compound, case, functional, remark, result
"Hf substituting for Zn, with H added, near the a-HfO₂/a-InGaZn₄O₇ interface", "a-InGaZn₄O₇ side of interface 1, d = 2.1 Å", DFT (r2SCAN), one site in one model; not checked against measurements, "detachment energy of hydrogen as a free atom when the Fermi level lies at the valence band edge of amorphous InGaZn₄O₇ 4.53 eV; energy required to remove the H atom to a free atom, with the Fermi level at midgap of amorphous InGaZn₄O₇ 3.87 eV; dissociation energy for release of a free H atom, EF = E_CBM of a-InGaZn₄O₇ 3.21 eV"
aluminum, substitutional W dopant, RPBE, the same calculation in PBEsol missed its lab check, "principal value of the isotropic elastic dipole tensor, P (positive = expansive) -2.5 eV"
TiO₂ in the α-PbO₂ structure with 7 Ti replaced by Ge in a cell of 8 formula units, "quasi-random site occupation (one cell), zero-stress geometry", HSE06 on r2SCAN+rVV10 geometries, the same calculation in r2SCAN+rVV10 missed its lab check; these methods wrongly put other TiO2 phases below rutile; the α-PbO2-type cell's phonons weren't tested, total energy with respect to the rutile phase 84.4 meV per formula unit
"HF-modified hydroxylated α-cristobalite SiO₂(101), starting from 4.9 single silanols per nm² and adsorbing 2.5 HF per nm²", "removal of one surface atom as H2O(g), 1.63 nm² slab cell", HSE06//r2SCAN+rVV10, not checked against measurements; an upper bound, "removal energy at the easiest site found, with any ligands taken from the surface 0.67 eV"
the reaction Si(CH3)(CHCH2)* → SiCH3* + CH2CH* on Al-terminated θ-CuAl2(001), -, RPBE//rev-vdW-DF2, not checked against measurements, reaction energy with each species adsorbed separately -0.29 eV
"(2×1)-reconstructed Si(100) surface with each dimer bearing one H and one OH, the latter always on the same side of the row, and then 0.8 × 10¹⁴ cm⁻² of F put in place of OH", "recoil ejection of F from the surface, PKA: F with 1 F–Si bond to the surface, depth from topmost atom: 0.59 Å, E_PKA = 6.737 eV, direction: outward normal, cell: 1.18 nm², temperature: 0 K, one trajectory", r2SCAN molecular dynamics, -, normal component of the F kinetic energy after 6.8 fs 5.21 eV; normal component of the F kinetic energy after 14.87 fs 3.44 eV; normal component of the F kinetic energy after 23.87 fs 2.27 eV; normal component of the F kinetic energy after 34.37 fs 1.57 eV; normal component of the F kinetic energy after 49.37 fs 1.13 eV; normal component of the F kinetic energy after 64.37 fs 0.96 eV
amorphous HfO2 with 6.7 OH per nm², "reaction O-H* + HfCp(OMe)3 → O-Hf(C5H5)(OMe)2* + MeOH (HfCp(OMe)3 = (cyclopentadienyl)trimethoxohafnium) at a full inhibitor layer of bis(dimethylamino)dimethylsilane (bound by SiMe2(NMe2)2 + H* → SiC4H12N* + C2H7N; 1.7 per nm²), less one molecule per cell,, 1.19 nm² cell, gas at 10 Pa", transition-state theory on ωB97M-V//r2SCAN+rVV10, not checked against measurements; one patch of a glass that a learned potential made; with estimated vibrations, "base-10 logarithm of the per-site net rate in s⁻¹ at 150 °C, assuming no competing reactions 4.1; base-10 logarithm of the per-site net rate in s⁻¹ at 250 °C, assuming no competing reactions 4.1; base-10 logarithm of the per-site net rate in s⁻¹ at 350 °C, assuming no competing reactions 4.1"
gas-phase reaction CaCp2 + H2O → CaCp(OH) + CpH, -, PBE0-D3(BJ), not checked against measurements; the saddle lies below the separated products; the barrier from the reactants' complex may be much higher, "single-step enthalpy of the transition state relative to separated reactants at 298 K 17.4 kJ/mol; entropy change from separated reactants to the transition state of one step (298 K, 1 bar) -132 J/(mol K)"
polar orthorhombic (Pca21) HfO2 with Lu on 18.8% of the cation sites and compensating vacancies on 4.69% of the O sites, "stress-free, one quasi-random Hf26Lu6O61 cell", r2SCAN+rVV10, the polar phase is strongly distorted; a more distorted form of the stress-free polar phase is lower, effective coordination number of Lu 6.8; average length of bonds to Lu 2.247 Å; effective coordination number of Hf 6.5; average length of bonds to Hf 2.126 Å; effective coordination number of O 3.4; average length of bonds to O 2.143 Å
a-SiC:H with 42 at.% H (modeled as Si₄₀C₄₄H₆₀), "one H2 molecule, most favorable site in one cell, center to nearest glass atom 2.15 Å before insertion, shortest contact after insertion 2.08 Å for H–H", r2SCAN on r2SCAN+rVV10 geometries, not checked against measurements; the glass is a bond-switching model, "solution energy E_sol (gas-phase reference, negative = bound) 0.08 eV"
4H-silicon carbide, "Hf-on-C substitution, 4H, 1×10²⁰ cm⁻³ of neutral Hf_C(h), relaxed off-center, Hf_i–V_C-like, RTA at 300 K", HSE06 (partly with r2SCAN force constants) + T-matrix and Boltzmann transport, "the same calculation in r2SCAN missed its lab check; from a small supercell, whose images affect the defect strongly", vibrational frequency below which modes carry 50% of the phonon heat flux 2.6 THz; phonon mean free path ℓ at which the normalised accumulated κ is 50% 200 nm
pseudomorphic Pd on Cu(110), -, rev-vdW-DF2, the same calculation in r2SCAN+rVV10 missed its lab check on wetting, "differential formation energy per atom of monolayer 1, unstrained bulk metal reference (wetting if negative) -0.08 eV; energy per atom to add ML 2, referenced to strain-free bulk metal 0.17 eV; energy per atom to add ML 3, referenced to strain-free bulk metal 0.14 eV; change in surface free energy from the first ML at 0 K, with the metal chemical potential set to the bulk metal -0.14 J m⁻²; mean adatom binding energy in the first ML, gas-phase atom reference (positive = bound) 4.10 eV; burial energy per atom of the first monolayer, below the substrate's top layer -0.13 eV"